Computed values

vacancy-compensated Fe-doped Pca2₁ HfO<sub>2</sub>, Fe on 12.5% of cation sites and vacancies on 3.12% of O sites, unstressed, one Hf<sub>28</sub>Fe<sub>4</sub>O<sub>62</sub> special quasi-random structure, single-domain, long axis labelled 1, positive 3 along the polarization relative to the fluorite parent phase by PBEsol (remark: not checked against measurements; the gap is narrow, which makes responses unsure) -> piezoelectric tensor element e33 -1.22 C m⁻², piezoelectric tensor element e31 -1.54 C m⁻², piezoelectric tensor element e32 -1.42 C m⁻², piezoelectric tensor element e15 -0.14 C m⁻², piezoelectric tensor element e24 0.47 C m⁻²
4H-SiC (0001) surface with the remaining sites H-covered, reaction C3H8(g) → CH(CH3)2* + H* (dissociative adsorption) at two neighbouring top atoms (bare Si and bare Si), 0.98 nm² supercell by HSE06-D3(BJ)//r2SCAN+rVV10 (remark: r2SCAN+rVV10 missed its lab check on barriers; a higher saddle may lie on the way; a spin crossing wasn't calculated; its electronic state is in doubt) -> ΔE‡ measured from the infinitely separated reactants 0.41 eV